Simulation summary

According to r2SCAN+rVV10, Li4ZrCO6 (space group C2) has an energy of formation of -2.37 eV/atom.

At the DFT (PBEsol) level, CdMnZnS3 (space group Imm2) (-1.5% biaxial strain in the (001) plane) shows a longest distance from Zn to its first shell of neighbours of 2.329 Å and a strain normal to the (001) plane of 1.970 %.

According to DFT (r2SCAN), 1T-chromium diselenide ((0001)-plane biaxial strain: -1.5%) has a density of states within about 0.2 eV of the Fermi level of 0.466 states/eV per atom, a mean Fermi velocity of 4.765 10⁵ m/s, a spin polarisation near the Fermi level of 56.27 % and a largest spin moment on one atom of 2.815 μB.

At the DFT (PBE) level, NiCu8Sb3 (space group I-4m2) (remark: doubtful) shows a density of states within about 0.4 eV of the Fermi level of 0.374 states/eV per atom.